Crystal & Space group & Case & Functional & Remark & Result & lab value \\
\hline
Al1 Ga3 Zr4 & #25 & - & optB86b-vdW & - & N(E) within ~0.2 eV of E$_F$ 0.655 states/eV per atom & - \\
La3 Lu1 O9 Sc2 & #156 & - & LAK & doubtful: it includes the strain energy of another functional's geometry & formation enthalpy -3.67 eV/atom & - \\
As1 Co1 Ni1 & #216 & - & RPA@r2SCAN & - & formation enthalpy -0.11 eV/atom & - \\
Sn1 Te1 & #139 & - & DFT-LDA & - & formation enthalpy -0.18 eV/atom & Sn1 Te1 (Fm-3m): formation enthalpy = -60.7 kJ/mol (298 K) \\
NaAu3ZrTe4 & P-43m & - & vdW-DF3-opt2 & - & cell volume per atom 30.8 Å^3/atom & - \\
C$_{12}$H$_6$S$_6$ & #15 & - & HSE06+D3(BJ) & - & cell volume per atom 13.5 Å^3/atom & - \\
Co1 Cu1 P2 Y1 & #119 & - & DFT-LDA & - & cell volume per atom 13.5 Å^3/atom & - \\
Ir1 Ni1 Sr1 & #74 & - & GGA-PBEsol & - & bulk elastic modulus 127 GPa & - \\
Bi2 O6 Pt1 Sn1 & #146 & - & GGA-PBEsol & - & N(E) within ~0.2 eV of E$_F$ 0.381 states/eV per atom & - \\
h-BN & #194 & ε_[1$\bar{1}$00] = +1.5%, uniaxial & non-SCC DFTB+LJ (tight binding) & - & calculated band gap E$_g$ 3.38 eV & unstrained BN (hexagonal, P63/mmc): band gap = 5.8 eV (298 K) \\
C2 Ti1 Zr2 & #71 & keeping the HfZr$_2$C$_2$ lattice & GGA-PBEsol & - & bulk elastic modulus 129 GPa & - \\
Zr2TaS6 & C2/m & - & HSE & doubtful: it includes the strain energy of another functional's geometry & formation enthalpy -1.50 eV/atom & - \\
LaRhGa & P-62m & - & r²SCAN & - & cell volume per atom 20.8 Å^3/atom & - \\
Hg1 S2 Te3 Zn4 & #160 & under biaxial strain of +1% in the (0001) plane & PET-OMAD-S (machine-learned potential) & - & strain energy E$_s$ 1.386 meV atom⁻¹; average of the two in-plane principal stresses (tension taken as positive) 0.878 GPa & - \\
Fe3Co3Pd2 & P4mm & at 3 GPa & MACE-MPA-0 (machine-learned potential) & - & cell volume per atom 12.5 Å^3/atom & - \\
MnSe & P63mc & - & r²SCAN & not the ground state & directionally averaged hole effective mass (harmonic mean) 0.301 m₀; maximum atom-resolved spin moment 4.492 μB & - \\
C14H12CoN2O10 & P-1 & at 2 GPa & r2SCAN+rVV10 & doubtful & magnetic moment 0.08 Bohr magnetons per atom & - \\
Ni1 O2 Sr1 & #63 & keeping the SrZnO$_2$ lattice & r²SCAN & - & magnetic moment 0.50 Bohr magnetons per atom & - \\
Be2 Hg1 Se5 Zn2 & #160 & - & r²SCAN & - & cell volume per atom 21.7 Å^3/atom & - \\
Al1 Cd2 Cu1 Te4 & #121 & - & GGA-PBEsol & - & Debye temperature derived from elastic moduli 194.6 K & - \\
Ir3Al & I4/mcm & -1% biaxial strain in the (001) plane & r²SCAN & - & perpendicular strain ε$_⊥$ along the (001) normal 0.915 % & - \\
SrAu2GeS2Se2 & P21212 & - & r²SCAN & - & calculated band gap E$_g$ 1.54 eV & - \\
TiAl2 & I41/amd & +1.5% biaxial strain in the (001) plane & PBEsol+DMFT & - & long-time d-shell moment in the paramagnet (maximum over sites) 0.109 μB; max. d-shell μ$_{inst}$ 1.650 μB; mass enhancement m*/m 1.152 & - \\
Au2 Cr1 Pd9 & #139 & I4/mmm configuration, 56% heteroatomic pairs & r²SCAN & - & N(E) within ~0.4 eV of E$_F$ 1.183 states/eV per atom; spin polarization ratio near the Fermi energy 21.95 % & - \\